At the Stillinger-Weber (force field) level, HgZnSSe in P3m1 ((0001) plane strained biaxially by -0.8%) shows a lowest optical phonon at the zone centre (negative if imaginary) of 38.89 cm⁻¹. According to GFN1-xTB (tight binding), hexagonal close-packed Ru has a lowest optical phonon at the zone centre (negative if imaginary) of 157.9 cm⁻¹. According to DFT-PBE, Sr2ZrTiO6 in P4mm has a lowest optical phonon at the zone centre (negative if imaginary) of -159.3 cm⁻¹, a mean electronic relative permittivity of 5.090, a long-wavelength refractive index (mean over directions) of 2.256 and a birefringence (extraordinary less ordinary index) of -0.076. At the MACE-MPA-0 (machine-learned potential) level, K₂AgGaH₆ in Fm3̄m shows a lowest optical phonon at the zone centre (negative if imaginary) of 77.41 cm⁻¹. According to PET-OMat-S (machine-learned potential), Nb₂TiHfO₈ in Pmmm has a lowest optical phonon at the zone centre (negative if imaginary) of -138.0 cm⁻¹. At the DFT-PBEsol level, GeSi₃ in P4̄m2 ((100)-plane biaxial strain: +3%, cell clamped out of plane) shows a lowest optical phonon at the zone centre (negative if imaginary) of 125.3 cm⁻¹. According to PET-OMat-S (machine-learned potential), Ru₅Cu₂Al₃ in P2/m has a lowest optical phonon at the zone centre (negative if imaginary) of 89.80 cm⁻¹. According to SevenNet-l3i5 (machine-learned potential), Re4Ag in I4/mmm has a lowest optical phonon at the zone centre (negative if imaginary) of 53.54 cm⁻¹.